Computed values

| compound | symmetry | case | functional | remark | result |
|---|---|---|---|---|---|
| hydroxylated m-HfO2(-111) slab with 2.3 singly coordinated and 2.3 bridge-bonded OH groups per nm² of surface | - | Cl atom (bonded to P, and to Hf of the surface; one of 2 alike) of intact adsorbed PCl3, θ = 0.76 nm⁻² | r²SCAN ΔSCF on r²SCAN+rVV10 geometries | not checked against measurements; at best metastable, as a reacted form is lower | EB(Cl 2p3/2) − EB(Cl 2p3/2, Cl bonded to P in PCl3 gas) -0.86 eV; initial-state term of ΔEB(Cl 2p3/2) relative to Cl attached to P in PCl3 gas 0.55 eV; Cl 2p3/2 core-level shift minus its initial-state part, relative to Cl bonded to P in gas-phase PCl3 -1.41 eV |
| reaction Ti(N(CH3)2)2Cl2* + H* → Ti(N(CH3)2)Cl2* + HN(CH3)2* on Si/Ti-terminated Ti5Si3(0001) | - | - | rev-vdW-DF2 | this method missed its lab check; the program warned about an electronic state; the barrier may be far too high, as the path may not begin at the reactant's lowest pose | Ea relative to separately adsorbed reactants 2.04 eV |
| SiBr2(CH3)2* → SiBr2CH3* + CH3* on W(110) | - | - | r²SCAN+rVV10//rev-vdW-DF2 | not checked against measurements | reaction energy relative to isolated adsorbed species, without coadsorbate interactions -1.83 eV |
| Si(110), with one H on each top Si atom | - | etch step (*Si)(*SiH)2Si• + CF4(g) → (*Si)(*SiH)2SiF + CF3(g) (the dangling bond taking F from CF4), 1.25 nm² cell | r²SCAN+rVV10 | - | ZPE(TS) − ZPE(adsorbed reactant) -0.07 eV; zero-point correction to the barrier measured from the separated reactants -0.06 eV; vibrational zero-point correction to ΔE_ads of the unreacted molecule 0 eV; ZPE correction to the reaction energy (separated reactants → separated products) -0.06 eV |
| O vacancy near the interface of nitrided SiO2 on 4H-SiC(11-20) | - | 2-coordinated site (all Si) in amorphous SiO2, 4.6 Å away from interface 1 | DFT-r2SCAN | one site in one model; a metastable level in HSE06; the same calculation in HSE06 missed its lab check | +2/+1 trap level above the valence band edge of 4H-SiC 0.61 eV |
| amorphous oxide with a metal composition of In:Ga:Zn = 5:1:3 | - | O atom (bonded to 3 In and 1 Zn; 3.32 Å from the defect) at an O vacancy with one H 2.5 Å away (charge -1; as H on metal; the missing O was bonded to 2 In, 1 Ga and 1 Zn; the metals nearest to the vacant site are In at 1.8 Å, In at 1.9 Å, In at 2.7 Å, In at 3.3 Å and Ga at 3.6 Å) | LAK on r²SCAN geometries | such values missed their lab check; a learned potential made the glass; it may ionize in a larger cell; metals trap two of the electrons, and in HSE06 such forms are almost never as stable as charge +1 | ¹⁷O quadrupolar coupling constant C_Q -1.78 MHz |
| zinc-blende ZnS | - | W in an interstitial position | DFT-r2SCAN | the spin is unsure; a lower state may be missing | W site-projected magnetic moment inside the PAW augmentation sphere, defect charge +2 1.52 μ_B; W site-projected magnetic moment inside the PAW augmentation sphere, defect charge +1 0.78 μ_B; W site-projected magnetic moment inside the PAW augmentation sphere, defect charge -1 2.05 μ_B |
| (CH3)2NNH2* → CH3N(CH2)NH2* + H* on Ru(0001) with 3.1 Me-amd per nm² | - | 1.59 nm² cell, Me-amd: N,N'-dimethylacetamidinate | harmonic transition-state theory on RPBE//rev-vdW-DF2 | may be too fast, as any rise to the separated fragments isn't counted; the reactant is unbound in this method, so this means little | lg(k_fwd/s⁻¹) at 200 °C 5.7; lg(k_fwd/s⁻¹) at 300 °C 6.9; lg(k_fwd/s⁻¹) at 400 °C 7.7 |
| α-cristobalite SiO2(101) terminated by 4.9 non-geminal single silanol groups per nm² | - | reaction O-GaMe2* + O3 → O-GaMe(OOOMe)* (oxidant's insertion; following O-H* + GaMe3 → O-GaMe2* + CH4; the grafted Ga is bonded to one O and one OH of the surface), lateral cell area of 1.63 nm² | r²SCAN+rVV10 | the saddle covers only a later part of the step; the saddle may be that of another motion | ZPE(TS) − ZPE(initial state of the path) -0.01 eV; difference in zero-point energy between the transition state and the separated reactants -0.06 eV |
| amorphous Ga-Zn mixed oxide with a molar Ga-to-Zn ratio of 1:2 | - | O atom (bonded to 2 Ga and 1 Zn; 3.06 Å from the defect) at interstitial H (charge -1; as H on metal; nearest metals Zn at 1.6 Å, Zn at 1.7 Å, Zn at 2.9 Å, Zn at 3.1 Å and Ga at 3.2 Å) | DFT-r2SCAN | such values missed their lab check; a learned potential made the glass; usually not the lowest form at this charge | ¹⁷O quadrupolar coupling constant C_Q 3.99 MHz; EFG asymmetry parameter η 0.45 |
| 4H-SiC | P63mc | Mg on Si's site next to Mg on Si's site, 4H polytype, charge -1, spin 3/2, on the hexagonal site of Si and the quasi-cubic site of Si, about C1 symmetry, nucleus: C with 3 Si at 1.82 to 1.84 Å and 1 Mg at 2.10 Å, 3.21 Å from the atom with the most spin | DFT-HSE06 | - | isotropic HFCC for ¹³C 9.31 MHz; dipolar ¹³C hyperfine coupling constant T (A∥ = a_iso + 2T) 5.80 MHz; net unpaired spin inside the atomic Voronoi polyhedron 0.183 electrons; local s-channel spin population (PAW-sphere projection) 0.007 electrons; p-orbital spin population in the atom's PAW sphere 0.104 electrons |
| Ga2O3 with an amorphous structure | - | O atom (neighbours Ga at 1.83 Å (which has 4 O), Ga at 1.94 Å (5 O), Ga at 2.09 Å (5 O); 1.63 Å from the defect) at an O vacancy (charge +2; the missing O was bonded to 3 Ga; nearest metals Ga at 1.9 Å, Ga at 1.9 Å, Ga at 2.0 Å, Ga at 3.1 Å and Ga at 3.2 Å), convolved with a 1 eV broadening function, energies calibrated on the observed peak of ZnO | r²SCAN with a full core hole | not checked against measurements; a learned potential made the glass | maximum cross-section σ_max of the 1st of 2 O K-edge absorption peaks 1.63 Mb; O K-edge absorption cross section at the 2nd of 2 peaks 0.76 Mb |
| Al2O3 (amorphous, bare surface) | - | C atom (bonded to 2 H, C and Zn, and to Al of the surface) of intact adsorbed ZnEt2, θ = 0.90 nm⁻² | PBEsol ΔSCF on r²SCAN+rVV10 geometries | its lab check passed, but had no case like this; one small patch, and a learned potential made the glass; at best metastable, as a reacted form is lower; a bond of the surface opens | C 1s core-level binding energy (CLBE, from the surface's pre-adsorption vacuum level, aligned to one measured peak) 289.85 eV |
| o-Hf0.5Zr0.5O2 (Pca2₁, polar) | - | (011) layer under equibiaxial strain of +2%, one Hf16Zr16O64 special quasi-random cell, domain-wall-free switching through Pbcm with oxygen displaced across the cation layers | HSE06 on r²SCAN+rVV10 geometries | - | calculated energy gap (at the transition state) 5.66 eV |
| tetragonal GeO2 | - | substitutional Cr impurity at the Ge site, minimum-energy configuration at every charge state | DFT-r2SCAN | not checked against measurements | acceptor level (0/-1) above Ev 1.13 eV; rate of change with pressure of ET − EV for the (0/-1) level 18 meV/GPa; rate of change with pressure of EC − ET for the (0/-1) level 33 meV/GPa |
| Al-site Mg at the [1-10] symmetric tilt Σ3 (111) grain boundary in CsCl-type RuAl | - | substitutional at the most open Al site, one solute per 0.62 nm² | DFT-r2SCAN | not checked against measurements | solute segregation energy, referenced to a substitutional site in bulk RuAl (negative values favour segregation) -1.07 eV |
| amorphous In-Zn mixed oxide with a molar In-to-Zn ratio of 1:2 | - | O atom (bonded to 1 In and 3 Zn; 3.00 Å from the defect) at an O vacancy (charge 0; the missing O was bonded to 4 Zn; nearest metals Zn at 1.4 Å, Zn at 1.6 Å, Zn at 1.7 Å, Zn at 2.3 Å and Zn at 3.1 Å) | DFT-r2SCAN | not checked against measurements; a learned potential made the glass; with the core hole its sign may differ | initial-state oxygen 1s core-electron binding energy minus its mean value in the film without defects 0.30 eV; initial-state oxygen 1s core-electron binding energy minus that of the same atom without the defect 0.02 eV |
| amorphous InGaZnO4 | - | In atom (neighbours O at 2.06, 2.07, 2.16 and 2.21 Å; H at 1.84 Å; nearest metal In at 3.24 Å; 1.84 Å from the defect) at an O vacancy holding two H (charge 0; as one H on metal and a hydroxyl; the missing O was bonded to 3 In; nearest metals In at 2.0 Å, In at 2.2 Å, In at 2.3 Å, Zn at 3.0 Å and In at 3.2 Å) | LAK ΔSCF on r²SCAN geometries | not checked against measurements; a learned potential made the glass; includes a lasting rearrangement of the glass | EB(In 3d) − ⟨EB(In 3d, defect-free film)⟩ -0.04 eV |
| bare θ-TaN(0001), ending in Ta | - | surface Ta atom (bonded to 3 N, and to Cl and Mo of the adsorbate; level with the adsorbate-free surface's top heavy atom) beside reacted MoCl5 (split into Cl2Mo (on Ta) and 3 × Cl (on Ta)), θ = 1.12 nm⁻² | PBEsol ΔSCF on r²SCAN+rVV10 geometries | its lab check passed, but had no case like this; the surface is metastable, as it has a lower form; other products may be lower | ΔBE(Ta 4f7/2) vs. the substrate peak -0.79 eV |
| clean Co(0001) | - | Cl atom (bonded to Ta, and to 2 Co of the surface; one of 2 alike) of intact adsorbed TaCl5, θ = 1.19 nm⁻² | r²SCAN ΔSCF on r²SCAN+rVV10 geometries | its lab check passed, but had no case like this | Cl 2p3/2 binding energy (referenced to the Fermi level, calibrated to one measured line) 198.89 eV |
| I adatom on a freestanding 2H-MoTe2 monolayer | - | - | DFT-HSE06 | such values missed their lab check | donor level (+1/0) above Ev 0.20 eV; donor level (+1/0) below Ec 1.37 eV; (+1/0) transition level referenced to vacuum -5.02 eV; acceptor level (0/-1) above Ev 0.80 eV; acceptor level (0/-1) below Ec 0.77 eV; (0/-1) transition level referenced to vacuum -4.42 eV |
| HfZrO4 | Pc, monoclinic | defect pair of a substitutional Sc impurity at the Hf site and an O-site vacancy, at an O site coordinated by 2 Hf and 1 Zr (mean distance 2.11 Å), magnetic moment 1 μB in charge state +2 and 0 μB in charge state +1 | DFT-HSE06 | the host also self-traps holes; from an extrapolated curve; such barriers missed their lab check, and real ones can be far lower | Marcus hole-capture barrier, q = +1 0.13 eV |
| β-Si3N4 | P6_3/m, hexagonal | defect pair of a substitutional B impurity at the Si site and a substitutional Mg impurity at the Si site, minimum-energy configuration at every charge state | DFT-r2SCAN | the pair may not be bound; not checked against measurements | lowest principal value of the force dipole tensor at defect charge q = -3, Fermi level at the top of the valence band (positive when it dilates the crystal) 1.6 eV; middle principal elastic dipole moment at charge -3, Fermi level at VBM (sign convention: positive expands the crystal) 9.2 eV; P1 in the -3 charge state for EF = Ev (elastic dipole principal values ordered P1 ≥ P2 ≥ P3, positive for dilatation of the crystal) 9.7 eV |
| (111) face of TiN with NH filling all positions of the missing next nitrogen layer | - | Al atom (in C4H10AlO; bonded to O and C, and to 2 N of the surface) of the adsorbed product of the step N-H* + AlMe2(OiPr) → N-AlMe(OiPr)* + CH4, θ = 1.08 nm⁻² | r²SCAN ΔSCF on r²SCAN+rVV10 geometries | not checked against measurements; an idealized termination; the product may have lower forms; the hole is probably overscreened in this small cell | core-level Al 2p3/2 binding-energy shift (relative to Al bonded to O and 2 C in gaseous AlMe2(OiPr), after adding the adsorbate-free surface's work function) -3.58 eV; final-state (screening) part of the Al 2p3/2 shift (relative to Al bonded to O and 2 C in gaseous AlMe2(OiPr), after adding the adsorbate-free surface's work function) -2.25 eV |